Computed values

We ran DFT-HSE06 on a substitutional In impurity at the Hf site next to a substitutional Ta impurity at the Hf site in m-HfO$_2$ (q = -1, S = 1/2, approximately C1 symmetry) and found that its net spin on all the Hf atoms is 0.07 electrons, its net spin on all the In atoms is 0.01 electrons, its net spin on all the O atoms is 0.24 electrons and its net spin on all the Ta atoms is 0.69 electrons.